Calculated properties

## a free-standing (011) film of 5 cation layers cut from polar orthorhombic (Pmn21) HfO2, indexed on a 3.4 × 5.1 × 3.8 Å cell, at +1.5% biaxial strain, bare
PBEsol on r2SCAN+rVV10 geometries results
remark: not checked against measurements; it may have no barrier to the lower form; only metastable
vacuum level at the polarization's positive face minus that at its negative face: 0.00 eV

## Pca2_1 Hf0.5Zr0.5O2 (001) slab in vacuum (4 cation layers), polar axis c, Hf and Zr in alternate planes, with 2 H2O taken up on each face per 26 Å² cell
HSE06 on r2SCAN+rVV10 geometries results
remark: not checked against measurements; it may have no barrier to the lower form; sensitive to the arrangement of H; only metastable
vacuum level at the polarization's positive face minus that at its negative face: -0.65 eV